DFT results

When Si self-diffusion along the Σ5 (210)[001] symmetric tilt grain boundary in diamond-cubic Si (charge 0) is calculated with PBEsol (remark: not checked against measurements; a lower path may exist), the activation energy for Si vacancy migration along [001] is 1.50 eV, the activation energy for Si vacancy migration along [1-20] is 1.69 eV, the self-interstitial migration barrier along [001] (Si) is 0.66 eV and the self-interstitial migration barrier along [1-20] (Si) is 0.66 eV.